{"compound": "CdPb2O2I2", "space_group": "C2/m, No. 12", "system": "freestanding sheet, 1-layer slab", "method": "DFT-HSE06", "calculated direct band gap [eV]": 3.445}
{"compound": "ScTaO4", "space_group": "P2/m", "system": "sheet, 2 layers", "method": "HISS+SOC", "calculated direct band gap [eV]": 5.895}
{"compound": "LiH2N", "space_group": "C2/c", "system": "sheet, 1 layer", "method": "HSE06+D3", "calculated direct band gap [eV]": 4.127}
{"compound": "ordered Sn0.6Ge0.4SSe", "space_group": "Cm, No. 8", "system": "freestanding sheet, 1-layer slab", "method": "HSE06+D3(BJ)", "calculated direct band gap [eV]": 1.208}
{"compound": "(11-20) ordered Cd0.4Hg0.6S0.4Te0.6 surface", "space_group": "R3m, No. 160", "system": "8.8-Å-thick slab", "method": "HISS", "calculated direct band gap [eV]": 1.902}
{"compound": "(100) ordered Cd0.4Zn0.6S0.2Se0.8 surface", "space_group": "C2, No. 5", "system": "13.7-Å-thick slab", "method": "DFT-HSE06", "calculated direct band gap [eV]": 1.779}
{"compound": "ordered ZnS0.4Se0.2Te0.4", "space_group": "R3m, No. 160", "method": "DFT-r2SCAN", "calculated direct band gap [eV]": 0.855}
{"compound": "PtSn2Se6", "space_group": "R-3, No. 148", "system": "freestanding sheet, 1-layer slab", "method": "DFT (LDA)", "calculated direct band gap [eV]": 1.446}
{"compound": "(10-10) ordered PbSn2S1.5Se1.5 surface", "space_group": "P-3m1, No. 164", "system": "7.2-Å-thick slab", "method": "r2SCAN+rVV10", "calculated direct band gap [eV]": 0.662}
{"compound": "(001) AlBiTe3 surface", "space_group": "P21/m, No. 11", "system": "21.4-Å-thick slab", "method": "DFT-r2SCAN", "calculated direct band gap [eV]": 0.404}
{"compound": "(001) Ag2RaSiSe4 surface", "space_group": "I222, No. 23", "system": "12.5-Å-thick slab", "method": "DFT-HSE06", "calculated direct band gap [eV]": 1.925}
{"compound": "SnGe5", "space_group": "Cmc21", "system": "(110) surface, 12.3 Å film, hydrogen-capped", "method": "HISS", "calculated direct band gap [eV]": 1.766}
{"compound": "ordered SnSe1.5Te0.5", "space_group": "Pm, No. 6", "method": "HSE06+D3", "calculated direct band gap [eV]": 0.670}
{"compound": "LaLi3As2", "system": "film, in (10-10) orientation,, thickness ≈ 11 Å, Ag substituted for the outermost Li", "method": "DFT-HSE06", "calculated direct band gap [eV]": 0.760}
{"compound": "W2SeTe3", "space_group": "Pmc21", "system": "sheet, 1 layer", "method": "TASK", "calculated direct band gap [eV]": 1.350}
{"compound": "RbSnInCl6", "space_group": "P312", "system": "(11-20) surface, 14.1 Å film", "method": "HISS", "calculated direct band gap [eV]": 4.678}